Calculated properties

At the DFT-PBEsol level, Sc4N2S3 (C2/m) (compare: mixture) shows a V0 (PBEsol) of 16.94 Å^3/atom and a formation energy calculated with the PBEsol functional of -1.968 eV/atom. At the DFT-HSE06 level, ScTaO4 (scandium tantalate) (F-43m) shows a net magnetic moment μ of 0.00 μ_B/atom. At the DFT-PBE level, Rh3As2 (P-4m2) shows an E_form of -0.41 eV/atom. At the DFT-r2SCAN level, barium cobalt oxide (Ba3CoO5) (I4/mcm) (species: O2, start: crystal) shows an O2 release energy of 4.55 eV per molecule and a first-stage gravimetric O2 release capacity of 2.9 %. At the an optimally tuned hybrid (PBE-based) level, cubic cesium lead iodide shows an optimally tuned αSR of 44.7 % and a spatial spread of the Wannier orbital on which the hybrid functional is tuned of 2.52 Å². According to DFT-PBE, LaNi2 (P6/mmm) has a net magnetic moment μ of 0.00 μ_B/atom. At the DFT-PBE level, rubidium thallium gadolinium oxide (Rb3Tl2Gd3O8) (R3m) shows an atomic volume of 18.3 Å^3/atom. At the r²SCAN+U level, silver iron fluoride (Ag2FeF6) (P21) shows a density ρ of 4.80 g/cm3, an energy relative to competing phases of 37 meV atom⁻¹ and an electronic density of states at the Fermi level N(EF) of 0.31 per eV per atom. According to DFT-PBE, rubidium lead sulfide (Rb2Pb2S3) (I213) has an atomic volume of 39.0 Å^3/atom. According to DFT-r2SCAN, MnFePd3 (I41/amd) has an E_form of -0.28 eV/atom. According to DFT-HSE06, Au4P2S6 (P-1) has a computed E_gap of 1.65 eV. At the r²SCAN+D4 level, NO3Cl (chlorine nitrate) (P21/m) shows an atomic volume of 16.8 Å^3/atom.